Simulation summary

According to WC, rock-salt lutetium bismuthide (remark: doubtful: it includes the strain energy of another functional's geometry) has a formation energy per atom of -0.8 eV/atom.
At the GGA-PBEsol level, tetragonal ordered Ba0.5Sr0.5Cl2 (P4/mmm, #123) shows a formation energy per atom of -2.6 eV/atom.
At the r²SCAN+rVV10 level, InGa3Se4 (Cm) (remark: doubtful: it includes the strain energy of another functional's geometry) shows a formation energy per atom of -0.6 eV/atom.
According to PET-OMat-S (machine-learned potential), rhombohedral ordered MnS0.5Te0.5 (R3m, #160) has a formation energy per atom of -0.3 eV/atom.